Calculated properties

Q: What does transition-state theory on HSE06-D3(BJ)//r2SCAN+rVV10 give for the reaction Si-H* + SiCl4 → Si-SiCl3* + HCl (ligand exchange on a hydrogen-ended surface) on Si(100)-(2×1):H, one H per surface dimer atom (1.18 nm² cell) (remark: not checked against measurements)?
A: The common logarithm of the barrier-crossing frequency per free site, in s⁻¹, from the gas at 1 Torr and 100 °C is -18.7, the common logarithm of the barrier-crossing frequency per free site, in s⁻¹, from the gas at 1 Torr and 200 °C is -14.3, the common logarithm of the barrier-crossing frequency per free site, in s⁻¹, from the gas at 1 Torr and 300 °C is -11.4, the common logarithm of the barrier-crossing frequency per free site, in s⁻¹, from the gas at 1 Torr and 400 °C is -9.3, the common logarithm of the rate constant in s⁻¹ for the adsorbed reactant to cross the barrier at 100 °C is -13.1 and the common logarithm of the rate constant in s⁻¹ for the adsorbed reactant to cross the barrier at 200 °C is -7.6.

Q: What does transition-state theory on ωB97M-V//r2SCAN+rVV10 give for the reaction O-AlMe(OiPr)* + H → O-AlMe* + iPrOH (ligand's removal by a hydrogen atom; following O-H* + AlMe2(OiPr) → O-AlMe(OiPr)* + CH4; the grafted Al is bonded to one O and one OH of the surface) on hydroxylated (101) surface of α-cristobalite SiO2, 4.9 OH nm⁻², all single silanols (1.63 nm² cell) (remark: not checked against measurements; the products lie above the transition state)?
A: The common logarithm of the barrier-crossing frequency per free site, in s⁻¹, from the gas at 1 Torr and 100 °C is -10.3, the common logarithm of the barrier-crossing frequency per free site, in s⁻¹, from the gas at 1 Torr and 200 °C is -7.0, the common logarithm of the barrier-crossing frequency per free site, in s⁻¹, from the gas at 1 Torr and 300 °C is -4.9 and the common logarithm of the barrier-crossing frequency per free site, in s⁻¹, from the gas at 1 Torr and 400 °C is -3.4.